Computed values

According to r2SCAN on r2SCAN+rVV10 geometries, a surface O atom (bonded to 3 Zr, and to Zr of the adsorbate; 0.9 Å below the adsorbate-free surface's top heavy atom) beside the adsorbed product of the step O-Zr(C5H5)(NMe2)2* + H2O → O-Zr(C5H5)(NMe2)(OH)* + HNMe2 (earlier: ZrCp(NMe2)3 binds at O-H and loses NMe2 as HNMe2) on hydroxylated monoclinic ZrO2 (-111) facet with 4.5 μ-OH groups per nm² (coverage 0.75 per nm²) (remark: the product may have lower forms) has a Bader charge of O (ground state) of -1.35 e and a Bader charge of O (with the core hole, counting its charge) of -0.84 e.
According to HSE06-D3(BJ)//r2SCAN+rVV10, the reaction SiH2* → SiH* + H* (decomposition of an adsorbed fragment; the group's H moves to a surface Si atom that is two bonds from its site) bridging the two atoms of one dimer (Si and Si) on otherwise clean Si(001)-2×1, with one Ge atom in the nearest like top site that isn't bonded to the site (2.36 nm² cell) (remark: not checked against measurements; the path was followed in a higher electronic state) has a reaction energy of 0.14 eV.
According to LAK on r2SCAN geometries, an O atom (bonded to 3 In and 1 Zn; 3.94 Å from the defect) at interstitial H (charge -1; as a hydroxyl; nearest metals Zn at 2.4 Å, Zn at 2.5 Å, In at 2.5 Å, In at 2.6 Å and In at 2.7 Å) in amorphous indium-zinc oxide (1:1 In:Zn) (remark: such values missed their lab check; a learned potential made the glass; it may ionize in a larger cell; metals trap two of the electrons, and in HSE06 such forms are almost never as stable as charge +1; includes a lasting rearrangement of the glass) has a quadrupole coupling C_Q of ¹⁷O of 2.71 MHz.
According to r2SCAN-D4//ωB97X-D3(BJ), a reaction intermediate of Ti(CH3)Cl3 + Al(CH3)3 → Ti(CH3)2Cl2 + Al(CH3)2Cl (ligand exchange, gas phase) (singlet, with both the old and the new bonds) (remark: not checked against measurements) has an enthalpy at 298 K relative to the separated reactants of -27.2 kJ/mol.
According to optB88-vdW//r2SCAN+rVV10, the reaction Hf(OtBu)4 → Hf(OtBu)3* + OtBu* (Hf(OtBu)4 = tetrakis(tert-butoxo)hafnium) on clean copper (111) surface (1.48 nm² cell) (remark: not checked against measurements) has a reaction energy (from the separated reactants to the adsorbed products, with the surface annealed) of -1.66 eV.
According to scalar-relativistic r2SCAN, a two-atom system of uncharged H and Au in free space (lowest electronic state found, spin-unrestricted) has an expectation value of S² (0.07 Å apart) of 0.00, an expectation value of S² (0.1 Å apart) of 0.00, an expectation value of S² (0.125 Å apart) of 0.00, an expectation value of S² (0.15 Å apart) of 0.00, an expectation value of S² (0.2 Å apart) of 0.00 and an expectation value of S² (0.25 Å apart) of 0.00.
At the LAK on r2SCAN geometries level, a Ga atom (neighbours O at 1.85, 1.92, 1.93, 1.98 and 2.02 Å; nearest metal Ga at 2.79 Å; 4.83 Å from the defect) at an O vacancy (charge +1; the missing O was bonded to 3 Ga and 1 Zn; nearest metals Ga at 1.6 Å, Ga at 1.9 Å, Zn at 2.6 Å, Ga at 2.8 Å and Ga at 3.6 Å) in amorphous gallium-zinc oxide (5:1 Ga:Zn) (remark: a learned potential made the glass; this form is never the stable one in HSE06) shows a net s spin on the atom (in its PAW sphere) of 0.001 electrons, a net p spin on the atom (in its PAW sphere) of 0.001 electrons and a net d spin on the atom (in its PAW sphere) of 0.001 electrons.
At the PBEsol on r2SCAN+rVV10 geometries level, the (10-10)-plane 180° domain wall of wz-Al0.583Mg0.278Ta0.139N (the zigzag inversion boundary IDB*, one random arrangement of 216 sites) (remark: not checked against measurements; the walls aren't all flat) shows a wall energy of 171 mJ/m² and a mean barrier for the wall to move one step, held flat of 248 mJ/m².
At the ωB97M-V//ωB97X-D3(BJ) level, the gas-phase dissociation CFClI2⁻ → CFI2 + Cl⁻ (remark: not checked against measurements) shows a dissociation energy at 0 K of 1.28 eV.
According to r2SCAN+rVV10//rev-vdW-DF2, the surface reaction CH3Br* → CH3* + Br* on the Al-terminated γ-TiAl(110) surface (remark: not checked against measurements; the slab's lower magnetic state isn't used) has a reaction energy (each species adsorbed separately) of -1.26 eV.
At the rev-vdW-DF2 level, chd adsorbed on Rh(211) (chd: 1,3-cyclohexadiene) (remark: this method missed its lab check on binding energies) shows a harmonic free energy of adsorption at 10 Pa (200 °C) of -1.59 eV, a harmonic free energy of adsorption at 10 Pa (300 °C) of -1.32 eV and a harmonic free energy of adsorption at 10 Pa (400 °C) of -1.04 eV.
According to ωB97M-V//r2SCAN+rVV10, the etch step *Sr + *OH + HBr(g) → *Sr-Br + H2O(g) (HBr turning OH into H2O, with its Br going to Sr; once the site has reacted with 1 HBr) on tetragonal SrTiO3(001) (clean, SrO-terminated) (1.21 nm² cell) (remark: not checked against measurements; other bonds change too) has a reaction energy (from the separated reactants to the separated products, at the best site found) of -1.11 eV.
According to DD-RSH-CAM, Au on In's site in zinc-blende InAs in F-43m has a distance from the Au atom to its nearest neighbour, As (charge 0) of 2.51 Å, a displacement of the Au atom from the lattice site (charge 0) of 0.07 Å, a distance from the Au atom to its nearest neighbour, As (charge -1) of 2.52 Å and a displacement of the Au atom from the lattice site (charge -1) of 0.00 Å.
At the r²SCAN level, a rhodium interstitial in monoclinic HfO2 in P21/c (charge -1) (remark: such values missed their lab check) shows an initial-state O 1s binding-energy shift from the perfect crystal (one atom 2.0 Å from the defect's centre) of 0.50 eV, an initial-state O 1s binding-energy shift from the perfect crystal (one atom 2.1 Å from the defect's centre) of 0.39 eV, an initial-state O 1s binding-energy shift from the perfect crystal (one atom 2.2 Å from the defect's centre) of 0.07 eV, an initial-state O 1s binding-energy shift from the perfect crystal (one atom 2.5 Å from the defect's centre) of -0.24 eV, an initial-state O 1s binding-energy shift from the perfect crystal (one atom 2.8 Å from the defect's centre) of -0.13 eV and an initial-state O 1s binding-energy shift from the perfect crystal (one atom 2.9 Å from the defect's centre, the lower in value of 2 sorts there) of -0.50 eV.
According to harmonic transition-state theory on rev-vdW-DF2, the reaction Ru(dmbd)(CO)3* → Ru(CH3C(CH)C(CH2)CH3)(CO)3* + H* on Ru(10-11) (dmbd: 2,3-dimethylbutadiene) (remark: this method missed its lab check on barriers; it probably has a faster way to split) has a log10 of the forward rate constant in s⁻¹ (200 °C) of 11.2, a log10 of the forward rate constant in s⁻¹ (300 °C) of 11.6, a log10 of the forward rate constant in s⁻¹ (400 °C) of 11.9, a log10 of the backward rate constant in s⁻¹ (300 °C, per site at unit coverages) of 4.3 and a log10 of the reaction probability per collision from the gas (300 °C) of 0.0.
According to r2SCAN+rVV10, Ruddlesden-Popper Ca2HfO4 ((001) film at 0% biaxial strain, space group Pbca, the ideal Ruddlesden-Popper cell's axes a ≤ b) (remark: not checked against measurements) has a lattice constant a of 4.018 Å, a lattice constant b of 4.018 Å, a lattice constant c of 11.815 Å, a volume per formula unit of 95.40 Å³ and a mean bond angle at the anions that join octahedra of 148.2 degrees.
According to transition-state theory on CCSD(T)//PBE0-D3(BJ), the gas-phase reaction ZnMe(OEt) → ZnMe(OH) + C2H4 (remark: not checked against measurements) has a log10 of the high-pressure rate constant in s⁻¹ (200 °C) of -15.0, a log10 of the high-pressure rate constant in s⁻¹ (300 °C) of -10.0 and a log10 of the high-pressure rate constant in s⁻¹ (400 °C) of -6.5.
At the PBEsol + dilute-defect thermodynamics with r2SCAN vibrations level, the rhodium self-interstitial in Rh2Si in Pnma (Rh-Rh dumbbell on Rh's site, oriented about ⟨010⟩) (remark: not checked against measurements) shows a log10 of the equilibrium concentration per lattice site at 400 °C (stoichiometric crystal) of -29.1, a log10 of the equilibrium concentration per lattice site at 400 °C (0.2 at.% excess Rh) of -26.1 and a log10 of the equilibrium concentration per lattice site at 400 °C (0.2 at.% excess Si) of -33.9.
According to LDA, Zn/Mo co-substituted wurtzite AlN with cation-site fractions of 6.25% Zn and 2.08% Mo (stress-free, one quasi-random Al44Zn3MoN48 cell) (remark: the same calculation in r2SCAN+rVV10 missed its lab check) has an optical permittivity perpendicular to c of 4.84 and an optical permittivity along c of 5.25.
According to B2GP-PLYP-D3(BJ)//ωB97X-D3(BJ), gaseous InMe3 (name: trimethylindium (TMIn)) (remark: not checked against measurements) has a vertical ionization energy of 8.97 eV, an adiabatic ionization energy of 7.95 eV, an adiabatic electron affinity of 0.20 eV and an anion vertical detachment energy of 0.92 eV.
According to r2SCAN+rVV10, SnCl4 on the Si(100)-(2×1):Cl surface, one Cl on every dimer atom (coverage 0.85 per nm², intact) has a net Bader charge on the adsorbate of 0.00 e and a vacuum level shift on adsorption of 0.10 eV.
According to ωB97X-D3(BJ), gaseous ZnF2 (name: zinc difluoride) has a zero-point energy of 0.105 eV.
According to HSE06, a fluorine–vacancy defect pair (F_O–V_Si) in α-quartz SiO2 in P3221 (charge 0, spin 1/2, about C1 symmetry, nucleus: Si with 4 O at 1.61 to 1.62 Å, 3.29 Å from the atom with the most spin) (remark: the isotropic part lacks core polarization) has an isotropic ²⁹Si hyperfine coupling a of 0.97 MHz and an axial ²⁹Si hyperfine coupling b (A∥ = a + 2b) of -0.59 MHz.
At the RPBE//rev-vdW-DF2 level, the reaction Mo(N(CH3)2)* → Mo* + N(CH3)2* on Mo(110) precovered with 10.7 O per nm² (1.12 nm² cell) (remark: this method puts whole depositions too far uphill; the layer rearranges into a higher form than its reference, and a lower one may exist; the layer has a lower arrangement that the search missed) shows a reaction energy (each species adsorbed separately) of 0.34 eV.